Computed values

When the La-Ni-Ga compound La2Ni7Ga12 (P-6) is calculated with r²SCAN, the shortest Ni–Ga bond length is 2.39 Å, the shortest La–Ga bond length is 3.09 Å and the shortest La–Ni bond length is 3.13 Å.
When the lithium radium bismuth selenide LiRaBiSe3 (P21/m) is calculated with r2SCAN+rVV10, the shortest Li–Se bond length is 2.56 Å, the shortest Bi–Se bond length is 2.90 Å and the shortest Ra–Se bond length is 3.37 Å.
We ran r2SCAN+rVV10 on the rubidium lithium actinium iodide RbLi2AcI6 (R-3) and found that its shortest Li–I bond length is 3.00 Å, its shortest Ac–I bond length is 3.25 Å and its shortest Rb–I bond length is 3.62 Å.
We ran r²SCAN on the Sc-Nb-Al compound Sc6NbAl3 (P21/m) and found that its shortest Sc–Nb bond length is 2.86 Å, its shortest Sc–Al bond length is 2.90 Å and its dNN(Sc–Sc) is 3.02 Å.
When Li2Cr3NbO8 (P63mc) is calculated with r2SCAN+U, the shortest Li–O bond length is 1.76 Å, the shortest Cr–O bond length is 1.94 Å and the shortest Nb–O bond length is 1.95 Å.
When the cobalt tin boride Co6Sn2B (Fm-3m) is calculated with r²SCAN, the shortest Co–B bond length is 1.96 Å and the shortest Co–Sn bond length is 2.66 Å.
We ran r2SCAN+rVV10 on the rubidium scandium plutonium selenide Rb3Sc2PuSe6 (C2/m) and found that its shortest Sc–Se bond length is 2.75 Å, its shortest Pu–Se bond length is 2.90 Å and its shortest Rb–Se bond length is 3.31 Å.
When the Ba-Sr-Ca compound Ba15Sr4Ca (P4/mmm) is calculated with r²SCAN, the dNN(Ba–Ba) is 4.26 Å, the shortest Ba–Ca bond length is 4.26 Å and the shortest Ba–Sr bond length is 4.32 Å.
When the Nb-Mn-Al compound Nb4Mn5Al (P4/mmm) is calculated with r²SCAN, the shortest Nb–Mn bond length is 2.64 Å and the shortest Mn–Al bond length is 2.66 Å.
We ran r²SCAN on the Pd-Cu-Au compound PdCu5Au4 (P4/mmm) and found that its shortest Pd–Cu bond length is 2.59 Å and its shortest Cu–Au bond length is 2.67 Å.
We ran r²SCAN on the nickel palladium arsenide NiPd5As (P4/mmm) and found that its shortest Pd–As bond length is 2.49 Å, its shortest Ni–Pd bond length is 2.74 Å and its dNN(Pd–Pd) is 2.74 Å.
We ran r²SCAN on the rubidium erbium copper sulfide RbEr2Cu3S5 (Cmcm) and found that its shortest Cu–S bond length is 2.28 Å, its shortest Er–S bond length is 2.64 Å and its shortest Rb–S bond length is 3.29 Å.
When the titanium vanadium carbide TiVC (P3m1) is calculated with r²SCAN, the shortest V–C bond length is 2.03 Å and the shortest Ti–C bond length is 2.11 Å.
We ran r²SCAN on Sr8Pd5Au (I-4) and found that its shortest Sr–Pd bond length is 3.05 Å and its shortest Sr–Au bond length is 3.13 Å.
We ran r2SCAN+U on the potassium sodium plutonium oxide K4NaPu3O12 (C2/m) and found that its shortest Pu–O bond length is 1.85 Å, its shortest Na–O bond length is 2.40 Å and its shortest K–O bond length is 2.93 Å.
When Ti2Pd9Bi (P4/mmm) is calculated with r²SCAN, the shortest Ti–Pd bond length is 2.71 Å, the dNN(Pd–Pd) is 2.72 Å and the shortest Pd–Bi bond length is 2.80 Å.